rev-vdW-DF2 predicts that Nb_5/GaN(10-10) (clean surface) (lowest form found, unreacted with the surface) (remark: the same calculation in r2SCAN+rVV10 missed its lab check; a larger cell may hold a lower, longer shape; the program warned about an electronic state) has a per-atom atomization energy of the supported cluster, to free atoms and the bare surface of 5.91 eV.